Simulation summary

Task: estimate the transition-state theory on RPBE//r2SCAN+rVV10 result for the reaction GeH4(g) + NH2* → NH(GeH3)* + H2(g) (exchange with a surface group; the two bonds swap partners) at a surface Al atom on otherwise hydrogen-covered AlN(0001) surface (H on three top atoms in four, a neighbouring Al bears H, 1.00 nm² cell) (remark: not checked against measurements; a higher saddle may lie on the way; a lower path may exist; the surface rearranged as it relaxed).
Answer: log10 of the rate in s⁻¹ per unoccupied site for gas-phase reactant at 1 Torr crossing the barrier at 1100 °C -7.4, log10 of the rate in s⁻¹ per unoccupied site for gas-phase reactant at 1 Torr crossing the barrier at 1350 °C -5.6 and log10 of the rate in s⁻¹ per unoccupied site for gas-phase reactant at 1 Torr crossing the barrier at 1600 °C -4.3

Task: estimate the PBE0-D3(BJ)//ωB97X-D3(BJ) result for the gas-phase ion-pair formation e⁻ + NbCl5(OMe2) → NbCl5⁻ + Me2O⁺ + e⁻ (remark: not checked against measurements).
Answer: 0 K thermochemical threshold energy 7.12 eV

Q: What does r2SCAN+rVV10//rev-vdW-DF2 give for CH3CH(CH3)OH adsorbed on Ru(0001) precovered with 1.3 cod per nm² (1.59 nm² cell, cod: 1,5-cyclooctadiene) (remark: the same calculation in rev-vdW-DF2 missed its lab check on clean surfaces; the clean surface's cell may differ in width)?
A: The adsorption energy difference from the bare surface (positive if weaker) is 0.19 eV.

Q: What does rev-vdW-DF2 give for an ordered monolayer of the carboxylic acid C8H8O2 (R-COOH → RCOO* + ½ H2, R = benzyl) on bare (110)-oriented molybdenum surface (3.58 molecules per nm², 1 per cell) (remark: not checked against measurements)?
A: The work function Φ of the uncoated substrate is 4.86 eV.

Task: estimate the r2SCAN ΔSCF on r2SCAN+rVV10 geometries result for a C atom (bonded to 3 H and Al; C-Al 1.99 Å) of intact adsorbed AlMe3 on clean m-HfO$_2$($\bar{1}$11) (coverage 0.76 per nm²) (remark: not checked against measurements).
Answer: ΔE$_B$(C 1s) relative to gaseous Me3Al (reference C bound to 3 H and Al) -1.18 eV, initial-state contribution to ΔE$_B$(C 1s), referenced to the C site with one Al and 3 H neighbors in Al(CH3)3(g) 0.08 eV and C 1s CLS final-state contribution (ref. C bonded to 3 H and Al, gaseous TMA) -1.26 eV

Q: What does ωB97M-V//r2SCAN+rVV10 give for the ligand transfer F* + Ga(CH3)3 → CH3* + GaF(CH3)2, which hands CH3 to a top Al atom (originally bonded to 4 F and 2 O) on amorphous AlOF (1.39 nm² cell) (remark: not checked against measurements; one site of one small amorphous model; the ligand ends on another atom; the starting site has a lower form)?
A: The reaction energy at infinite separation of both reactants and products is 0.89 eV and the desorption energy of the product molecule is 1.10 eV.

Task: estimate the DD-PBE0 on HSE06 geometries result for the point defect Zr$_{\mathrm{C}}$ in diamond (carbon) (charge -1, spin 1/2, about D2d symmetry, nucleus: Zr with 12 C at 1.93 to 2.60 Å, part of the defect and with the most spin) (remark: hardly checked against measurements for such a metal; much of the isotropic part may be the PAW potential's error; the isotropic part is numerically unsure by about 3 MHz; the orbital term is left out, and may be large; the isotropic part lacks core polarization).
Answer: a$_{iso}$(⁹¹Zr) 64.4 MHz

Task: estimate the ωB97M-V//ωB97X-D3(BJ) result for the gas-phase dissociation GeF(hmds)⁺ → Ge(hmds) + F⁺ (hmds: bis(trimethylsilyl)amido) (remark: not checked against measurements).
Answer: dissociation energy D_0 14.61 eV

Task: estimate the ωB97M-V/C-PCM//B3LYP-D4 result for the F⁻-mediated aqueous cleavage, with NH$_4$⁺, of the Si-Si bond of SiH(OH)-Si on a cage edge, in a ten-atom silicon cluster model capped with H mimicking a (100) face (3 further explicit waters, etchant at 1 mol/L, its parts already together, associative path) (remark: this method missed its lab check; B3LYP-D4 and ωB97M-V disagree, so the saddle may be misplaced).
Answer: Gibbs energy of activation at 25 °C taken as the largest increase from the reactants or any preceding minimum 43.6 kJ/mol and base-10 logarithm of the per-bond Eyring rate in s⁻¹ at 25 °C and a pre-associated etchant concentration of 1 mol L⁻¹ 5.1

Q: What does r2SCAN+rVV10 give for a metal-ferroelectric-metal stack of (001)-oriented P4mm PbZr$_{0.5}$Ti$_{0.5}$O$_3$ and Rh(001) electrodes at zero bias (17 cation planes thick, ending in PbO, ordered alloy, fcc Rh strained to fit the film, single domain) (remark: not checked against measurements)?
A: The minor principal strain imposed on the electrode to fit the film (positive in tension) is -6.0 % and the major principal strain imposed on the electrode to fit the film (positive in tension) is -6.0 %.

Task: estimate the r2SCAN meta-GGA result for an O atom (bonded to 1 In and 2 Zn; 3.36 Å from the defect) at an O vacancy (charge 0; the missing O was bonded to 1 In and 2 Zn; nearest metals Zn at 1.4 Å, Zn at 1.7 Å, In at 1.9 Å, Zn at 3.4 Å and Zn at 3.5 Å) in a-InZnO (In:Zn = 1:1) (remark: such values missed their lab check; a learned potential made the glass).
Answer: nuclear quadrupole coupling constant C_Q of ¹⁷O 4.42 MHz and quadrupolar asymmetry 0.23

Q: What does ωB97M-V/C-PCM//B3LYP-D4 give for the breaking of the Si–N bond of the silicon nitride model cluster Si(NH$_2$)$_2$(OH)–NHSiH$_3$ by NH$_2$OH in water, NH$_2$OH attacking with its O (3 further explicit waters, etchant at 1 mol/L, a second alternative to the lowest path found, associative path) (remark: this method missed its lab check; rough, as a constrained structure stands in for a saddle; ωB97M-V's Si-N barriers are far below those from measured etch rates)?
A: The Gibbs energy of activation at 25 °C taken as the largest increase from the reactants or any preceding minimum is 76.9 kJ/mol.

Q: What does PBEsol on r2SCAN+rVV10 geometries give for a freestanding Hf$_{0.5}$Zr$_{0.5}$O$_2$ membrane with ($\bar{1}$11) faces and 6 cation layers, derived from the monoclinic P21/c polymorph (Hf and Zr in alternate planes, with 2 H2O taken up on each face, doped with 2 Y for Hf and 1 O vacancy per 44 Å² cell, dopants in the second cation layer at the face with the higher vacuum level before doping) (remark: the same calculation in r2SCAN+rVV10 missed its lab check)?
A: The segregation energy relative to the middle of the film (negative = favorable) is -0.155 eV per Y.

Q: What does r2SCAN meta-GGA give for a Zn atom (bonded to 4 O; to 5 O without the defect; 2.65 Å from the defect) at interstitial H (charge -1; as a hydroxyl; nearest metals Zn at 2.5 Å, Zn at 2.6 Å, Zn at 2.7 Å, Zn at 2.7 Å and Zn at 2.8 Å) in a-InZnO (In:Zn = 1:3) (remark: not checked against measurements; a learned potential made the glass; it may ionize in a larger cell; metals trap two of the electrons, and in HSE06 such forms are almost never as stable as charge +1; includes a lasting rearrangement of the glass; without the cell's charged background, about 0.2 eV higher per unit of positive charge; with the core hole its sign may differ)?
A: The Zn 1s BE shift (initial state only) vs. mean Zn BE of the defect-free film is -0.40 eV and the initial-state Zn 1s core-level shift (CLS) from the same atom's binding energy in the pristine structure is -0.18 eV.

Q: What does r2SCAN meta-GGA give for an N vacancy with 2 H atoms added near the interface between Si$_3$N$_4$ and the polar faces of GaN (1.4 Å into the GaN from interface 1, the Ga face, (0001), of GaN against Si3N4) (remark: one site in one model; a lower state of another sort isn't counted; not checked against measurements)?
A: The total binding energy with respect to 2 isolated H atoms (positive = stable), with the charge state held at -1 is 3.77 eV.

Q: What does HSE06 on r2SCAN geometries give for an ordered substitutional alloy with Mg occupying 1/8 of the Ga sites in GaN (gallium nitride) (P6$_3$mc) (wurtzite structure, neutral Ga7MgN8 cell of symmetry P3m1, in tension along [0001], other stresses relaxed) (remark: on a coarse k-mesh that may miss the band edges)?
A: The E$_g$ at the highest stress reached in r2SCAN (highest filled to lowest empty state, 0 if the impurity supplies carriers) is 0.00 eV.

Q: What does rev-vdW-DF2 give for SiH$_2$I$_2$* → SiH$_2$I* + I* on Cl-precovered, Si-terminated NiSi$_2$(111) (7.8 Cl/nm²) (1.15 nm² cell) (remark: this method missed its lab check on clean surfaces' barriers; the surface itself rearranges; the layer rearranges into a higher form than its reference, and a lower one may exist; the barrier may be too high, as the path starts above the reactants' lowest state)?
A: The reverse reaction barrier with respect to separately adsorbed products is 0.92 eV.

Q: What does r2SCAN+rVV10 give for polar orthorhombic (Pca21) ZrO2 with Er on 6.25% of the cation sites and compensating vacancies on 1.56% of the O sites (clamped to the polar phase's (111) plane at -2% biaxial strain, in its own lowest orientation, one quasi-random Zr30Er2O63 cell)?
A: The cell volume normalized per cation site is 33.51 Å^3 and the average biaxial film stress σ$_f$ (compressive negative) is -7.5 GPa.

Task: estimate the r2SCAN+rVV10 result for the etch step (*Ge)2GeBr2 + HBr(g) → (*Ge)GeBr3 + *GeH (HBr breaking the Ge-Ge back bond; once the site has reacted with 1 HBr) on H-terminated Ge(111) (one H per surface Ge atom) (1.25 nm² cell).
Answer: ZPE correction to the activation energy from the adsorbed state -0.08 eV, ZPE(TS) − ZPE(separated reactants) -0.05 eV, ZPE correction to E$_{ads}$ (before reaction) 0.03 eV and ΔE$_{ZPE}$ for forming the product from the separated reactants 0.05 eV

Task: estimate the harmonic transition-state theory on r2SCAN+rVV10//rev-vdW-DF2 result for the formation of Ir(CH$_2$CHCH$_2$)$_2$* and CH$_2$CHCH$_2$* from Ir(CH$_2$CHCH$_2$)$_3$* on iridium (111) precovered with NH at an areal density of 5.6 × 10¹⁴ cm⁻² (1.61 nm² cell) (remark: the same calculation in rev-vdW-DF2 missed its lab check on clean surfaces' barriers; the layer has a lower arrangement that the search missed; the search may have missed a lower arrangement of the layer; any barrier to entering the layer is left out; no saddle, and the path may rise further; may be too fast, as any rise to the separated fragments isn't counted).
Answer: log10 of the reactive uptake coefficient at 300 °C, excluding site blocking by the layer -1.7

Task: estimate the HSE06 hybrid DFT result for interstitial C near the interface of SiO2 on 4H-SiC(11-20) (1.3 Å into the amorphous SiO2 from interface 2, bonded to 1 C + 1 H + 1 O + 1 Si at charge +2, bonded to 1 O + 2 Si at charge -2) (remark: one site in one model; a metastable level; the defect moves or rebonds away from this site; this method missed its lab check; includes rebonding).
Answer: optical transition level for charge +2 → +1 above E$_V$ of 4H-SiC 2.27 eV, Franck-Condon shift in the final state of the +2 → +1 charge transition 1.02 eV and 1D configuration coordinate offset ΔQ, charge states +2/+1 11.1 amu^½ Å

Task: estimate the r2SCAN meta-GGA result for Ga migration by the vacancy mechanism in Nb2N (P-31m) (on Nb's site, paired with a vacancy of Nb) (remark: not checked against measurements; activation energies built on it missed their lab check).
Answer: migration energy in the (001) plane 3.20 eV, upper bound on the 3D migration barrier 3.64 eV and E$_{saddle}$,max (solute hops) − E$_{min}$ (solute–vacancy pair) 0.54 eV

Task: estimate the HSE06 (relaxed in HSE06) result for interstitial oxygen in amorphous indium gallium zinc oxide (In:Ga:Zn = 1:2:1) (mean over sites, Fermi level at the conduction band minimum, against ½O2) (remark: a learned potential made the glass; not checked against measurements, and a related check on crystals missed).
Answer: energy required to form the defect in charge state -1 0.20 eV

Q: What does harmonic transition-state theory on rev-vdW-DF2 give for CH$_3$NCH(a) → CH$_3$N(a) + CH(a) at the Al-terminated NiAl(100) surface (remark: this method missed its lab check on barriers)?
A: The log₁₀ of the forward rate constant k$_f$ (s⁻¹) at 200 °C is 1.7, the log₁₀ of the forward rate constant k$_f$ (s⁻¹) at 300 °C is 3.8, the log₁₀ of the forward rate constant k$_f$ (s⁻¹) at 400 °C is 5.4 and the log10 of the backward rate constant in site⁻¹ s⁻¹ at 300 °C and unit coverages is 2.6.

Task: estimate the LAK on r2SCAN geometries result for a Ga atom (bonded to 5 O; 3.46 Å from the defect) at an O vacancy (charge 0; the missing O was bonded to 3 Ga; nearest metals Ga at 1.5 Å, Ga at 1.6 Å, Ga at 2.6 Å, Ga at 3.5 Å and Zn at 3.5 Å) in amorphous mixed oxide of indium, gallium and zinc in the atomic proportions 1:4:1 (remark: such values missed their lab check; a learned potential made the glass).
Answer: ⁷¹Ga NMR quadrupolar coupling parameter C_Q -15.4 MHz

Task: estimate the PBE0-D3(BJ)//ωB97X-D3(BJ) result for the gas-phase dissociative electron attachment e⁻ + Si(OMe)3(acac) → Si(OMe)2(acac) + OCH3⁻ (acac: acetylacetonato) (remark: not checked against measurements).
Answer: 0 K thermochemical threshold energy 1.38 eV

Q: What does ωB97M-V//r2SCAN+rVV10 give for SiMe3(NMe2) adsorbed on 4H-SiC(000-1), with one H on each top C atom (coverage 1.02 per nm², intact) (remark: not checked against measurements)?
A: The binding energy to the surface (negative if bound) is -0.62 eV.

Q: What does r2SCAN on HSE06 geometries give for Ga on Al's site next to Mg on Al's site in theta-Al2O3 (C2/m) (charge 0, spin 1/2, on the Al site with 4 O at a mean 1.77 Å and the Al site with 6 O at a mean 1.93 Å, about C1 symmetry, nucleus: Ga with 4 O at 1.82 to 1.84 Å, part of the defect, 4.23 Å from the atom with the most spin) (remark: HSE06, which gave the structure, may spread the hole too far; the isotropic part lacks core polarization; in a test radical the isotropic part was over 25% off the all-electron value)?
A: The ⁶⁹Ga isotropic hyperfine coupling is -8.28 MHz and the Ga-69 dipolar hyperfine constant A$_{dip}$ (A∥ = A$_{iso}$ + 2A_dip) is 0.23 MHz.

Q: What does RPBE//r2SCAN+rVV10 give for the reaction Cu* + Br* + HCl(g) → CuCl* + HBr(g) at a top Cu atom (originally bonded to 3 Br) on CuBr(110) (1.78 nm² cell) (remark: not checked against measurements; the whole slab distorted, so it may not be the real surface)?
A: The ligand uptake energy (negative = exothermic) is 0.19 eV.

Q: What does rev-vdW-DF2 give for the band of the O-H stretch of OH bonded to Si (one mode per cell) at the reacting site after the step O-H* + SiMe3(OEt) → O-SiMe2(OEt)* + CH4 on α-cristobalite SiO$_2$(101) slab bearing 4.9 single silanols (≡Si-OH) per square nanometer of surface (1.6 nm² cell) (remark: not checked against measurements; the product may have lower forms)?
A: The IR intensity per cell with the field normal to the surface is 1.6 km/mol.

Task: estimate the r2SCAN meta-GGA result for an O atom (bonded to 3 In and 1 Zn; 3.28 Å from the defect) at an O vacancy (charge 0; the missing O was bonded to 2 In, 1 Ga and 1 Zn; nearest metals In at 2.3 Å, In at 2.4 Å, Zn at 2.5 Å, Ga at 3.0 Å and Zn at 3.2 Å) in amorphous mixed oxide of indium, gallium and zinc in the atomic proportions 2:1:3 (remark: such values missed their lab check; a learned potential made the glass).
Answer: nuclear quadrupole coupling constant C_Q of ¹⁷O 2.67 MHz and quadrupolar asymmetry 0.58

Task: estimate the HSE06 hybrid DFT result for the point defect Ta$_{\mathrm{i}}$ in ordered Mg$_{0.75}$Cd$_{0.25}$Te (P$\bar{4}$3m) (an ordered alloy) (remark: a lower state may be missing; this method missed its lab check on levels).
Answer: zero-phonon line for hole capture in charge state +1 1.84 eV, lattice reorganization energy λ (h⁺ capture, initial q = +1) 0.42 eV, average vibrational quantum for hole capture by a center of charge +1 18 meV, S (Huang–Rhys, lower bound) for h⁺ capture at q = +1 22.6, classical barrier ΔE$_b$ for non-radiative hole capture in the +1 charge state 1.21 eV and photoluminescence peak energy for radiative recombination of a valence-band hole with the defect in charge state +1 1.42 eV